DFT results

According to r2SCAN, a (100)-oriented tetragonal AlNi4Zr5 surface in P4/m, tetragonal (Zr-terminated, with Ni beneath) has a workfunction of 3.7 eV. According to r2SCAN+rVV10, Ge8Se7S in P-1 has a bulk layer spacing d of 5.45 Å and a nearest atom-pair distance across the interlayer gap of 3.41 Å. According to r2SCAN+rVV10, a disordered solid solution of BiSbTe3 in R-3m, rhombohedral has a mixing energy per atom (ΔE_mix) of 1.6 meV atom⁻¹, a solid-solution interaction parameter W of 0.016 eV per shared site, a mass density of 6.98 g/cm³ and a relative volume of mixing ΔV_mix/V_Vegard of 0.0 %. At the r2SCAN level, a carbon substitutional on oxygen complexed with a silicon substitutional on indium in cubic In2O3 (remark: C_O–Si_In(+3) has rearranged away from the named sites; at or just beyond a band edge in HSE06) shows a charge-state transition level (0/3+) referenced to the VBM of 1.90 eV. According to r2SCAN, a (110)-oriented monoclinic TiSi2O6 surface in C2/c, monoclinic (O-terminated, with TiO beneath) has an E − E_VBM of occupied surface states of 0.21 eV and a mean of the two principal surface stresses (tension positive) of 2.3 N/m. At the r2SCAN with HSE06 band edges level, a lanthanum substitutional on calcium in beta-Ca3N2 (remark: further charges may be stable) shows a charge-state transition level (0/1+) referenced to the VBM of 1.70 eV and a charge-state transition level (0/1+) under the CBM of 0.02 eV. At the r2SCAN with HSE06 band edges level, a nitrogen vacancy defect in monoclinic Ti2Sr5N6 in C2/c, monoclinic (Wyckoff position 8f (0.06, 0.48, 0.38), at the chemical potential limit most favorable to the defect) shows a formation energy for E_F in the middle of the band gap of 1.04 eV. At the HSE06 level, a (001)-oriented tetragonal SnBeAg2Se4 surface in I-42m, tetragonal (terminated by a half layer of Ag, with 2 Se beneath, from the bulk band edges) shows an ionization energy of 5.0 eV. According to r2SCAN with HSE06 band edges, a silicon substitutional on nitrogen in sodalite-type Mg4P6N12S has a number of unpaired spins in charge state +3 of 0.00, a number of unpaired spins in charge state +2 of 1, a number of unpaired spins in charge state +1 of 0.00, a number of unpaired spins in charge state 0 of 1 and a number of unpaired spins in charge state -1 of 0.00. At the r2SCAN level, a germanium substitutional on silicon complexed with a sulfur substitutional on oxygen in low quartz (SiO2) shows a metastable charge-state transition level (1+/2+) referenced to the VBM of -0.68 eV. According to r2SCAN with HSE06 band edges, a nitrogen substitutional on oxygen in triclinic Bi2La4O9 in P1, triclinic (Wyckoff position 1a at (0.82, 0.83, 0.17), chemical potentials most favourable to the defect) has a defect formation energy at the valence band maximum (q = +3) of 0.90 eV, a defect formation energy at the valence band maximum (q = +2) of 0.95 eV, a defect formation energy at the valence band maximum (q = 0) of 3.81 eV and a defect formation energy at the valence band maximum (q = -1) of 5.01 eV. According to HSE06, an oxygen substitutional on nitrogen complexed with the nitrogen self-interstitial in wurtzite GaN (remark: O_N–N_i(-2) has rearranged away from the named sites) has a metastable charge-state transition level (2-/1-) referenced to the VBM of 2.05 eV and a metastable charge-state transition level (2-/1-) under the CBM of 1.15 eV. According to r2SCAN, orthorhombic Ta2YN4 in Cmcm, orthorhombic has a nearest-neighbour Ta–N distance of 2.02 Å and a nearest-neighbour Y–N distance of 2.35 Å. As measured, AlN (P63mc) has a defect level above the valence band of 530 meV (for Mg, acceptor) and a defect level above the valence band of 630 meV (for Mg, acceptor, activation energy). At the r2SCAN with HSE06 band edges level, Mg on Al's site in wurtzite AlN in P63mc (remark: further charges may be stable) shows a charge-state transition level (1-/0) referenced to the VBM of 1.00 eV and a charge-state transition level (1-/0) under the CBM of 4.60 eV. At the r2SCAN+rVV10 with HSE06 band edges level, a barium vacancy defect in tetragonal AgBaTeF in P4/nmm, tetragonal (at the chemical potential limit most favorable to the defect) (remark: further charges may be stable) shows a formation energy for E_F in the middle of the band gap of -0.30 eV. According to r2SCAN, monoclinic Ca2B6O11 in P2_1/c, monoclinic has a nearest-neighbour B–O distance of 1.36 Å and a nearest-neighbour Ca–O distance of 2.34 Å. At the r2SCAN level, a substitutional germanium impurity complexed with a substitutional sulfur impurity in diamond cubic Si shows a complex binding energy (positive if bound) for (Ge_{Si}-S_{Si})^{2+} formed from Ge_{Si}^{0} + S_{Si}^{2+} of 0.09 eV, a complex binding energy (positive if bound) for (Ge_{Si}-S_{Si})^{1+} formed from Ge_{Si}^{0} + S_{Si}^{1+} of 0.09 eV and a complex binding energy (positive if bound) for (Ge_{Si}-S_{Si})^{0} formed from Ge_{Si}^{0} + S_{Si}^{0} of 0.06 eV. According to r2SCAN, a (10-10)-oriented rhombohedral Al7S10 surface in R32, rhombohedral (terminated by S (out of Al3S), with a half layer of S, Al (out of AlS), AlS2, S, S (out of AlS), a half layer of S, 3 Al (out of Al3S) and S beneath) has an E − E_VBM of occupied surface states of 0.13 eV, an energy separation of unfilled surface states below the conduction-band bottom of 0.44 eV and a mean of the two principal surface stresses (tension positive) of 0.0 N/m. According to r2SCAN, a (100)-oriented monoclinic NbBiO4 surface in C2/c, monoclinic (terminated by a half layer of Bi, with O beneath) has a mean of the two principal surface stresses (tension positive) of -1.6 N/m. At the r2SCAN with HSE06 band edges level, an oxygen vacancy defect in trigonal CaSr2O3 in P-3m1, trigonal (defect at 2d (1/3, 2/3, 0.85), optimal synthesis conditions for its formation) (remark: further charges may be stable) shows a formation energy for E_F in the middle of the band gap of -0.45 eV. According to r2SCAN, a (100)-oriented monoclinic Mg2Ge3O8 surface in C2/m, monoclinic (Mg-terminated, with 4 O beneath, from the bulk band edges) has an electron affinity (EA) of 1.6 eV. At the r2SCAN with HSE06 band edges level, interstitial La in pyrochlore La2Hf2O7 in Fd-3m (in the growth that favours it most) (remark: further charges may be stable) shows a formation energy for E_F in the middle of the band gap of 0.85 eV. At the r2SCAN with HSE06 band edges level, the oxygen self-interstitial in monoclinic CaGe4O9 in C2, monoclinic shows a charge-state transition level (1+/2+) referenced to the VBM of 0.35 eV, a charge-state transition level (1+/2+) under the CBM of 4.82 eV, a charge-state transition level (0/1+) referenced to the VBM of 2.11 eV, a charge-state transition level (0/1+) under the CBM of 3.05 eV, a charge-state transition level (2-/0) referenced to the VBM of 2.56 eV and a charge-state transition level (2-/0) under the CBM of 2.61 eV. According to r2SCAN+U, cubic NiSr2O4 in Fd-3m, cubic has a total magnetic moment per atom of 0.6 μB/atom.